reduced-density amorphous InGaZnO₄ (ρ = 5.24 g cm⁻³), In atom (with a share of the trapped electrons; neighbours O at 2.08, 2.21 and 2.25 Å; nearest metal Zn at 2.66 Å; 2.96 Å from the defect) at interstitial H (charge -1; as a hydroxyl; nearest metals Ga at 2.5 Å, In at 2.6 Å, In at 2.9 Å, Ga at 2.9 Å and In at 3.0 Å) by r²SCAN (remark: a learned potential made the glass; metals trap two of the electrons, and in HSE06 such forms are almost never as stable as charge +1; includes a lasting rearrangement of the glass) -> change in atomic-sphere s occupancy Δns (same atom, with the defect minus without) 0.16
a-InGaZnO (In:Ga:Zn = 5:1:3), In atom (with a share of the trapped electrons; neighbours O at 2.12, 2.33 and 2.40 Å; H at 2.43 Å; nearest metal In at 2.84 Å; 1.89 Å from the defect) at an O vacancy holding one H (charge -1; as H on metal; the missing O was bonded to 3 In and 1 Zn; nearest metals In at 1.9 Å, Zn at 2.3 Å, In at 2.3 Å, In at 2.5 Å and In at 3.7 Å) by r²SCAN (remark: a learned potential made the glass; it may ionize in a larger cell; metals trap two of the electrons, and in HSE06 such forms are almost never as stable as charge +1) -> change in atomic-sphere s occupancy Δns (same atom, with the defect minus without) 0.27
In-Ga-O in the amorphous phase (In:Ga at. ratio 1:1), In atom (with a share of the trapped electrons; neighbours O at 2.15, 2.19, 2.20, 2.20 and 2.50 Å; nearest metal In at 2.78 Å; 3.6 Å from the defect) at interstitial H (charge -1; as a hydroxyl; nearest metals Ga at 2.5 Å, In at 2.7 Å, Ga at 2.8 Å, In at 3.1 Å and Ga at 3.3 Å) by r²SCAN (remark: a learned potential made the glass; it may ionize in a larger cell; metals trap two of the electrons, and in HSE06 such forms are almost never as stable as charge +1; includes a lasting rearrangement of the glass) -> change in atomic-sphere s occupancy Δns (same atom, with the defect minus without) 0.11
a-InGaZnO (In:Ga:Zn = 3:2:1), In atom (with a share of the trapped electrons; neighbours O at 2.09, 2.12, 2.15 and 2.50 Å; nearest metal In at 2.92 Å; 3.59 Å from the defect) at interstitial H (charge -1; as a hydroxyl; nearest metals Ga at 2.4 Å, In at 2.8 Å, In at 2.9 Å, In at 3.1 Å and Ga at 3.1 Å) by r²SCAN (remark: a learned potential made the glass; metals trap two of the electrons, and in HSE06 such forms are almost never as stable as charge +1; includes a lasting rearrangement of the glass) -> change in atomic-sphere s occupancy Δns (same atom, with the defect minus without) 0.09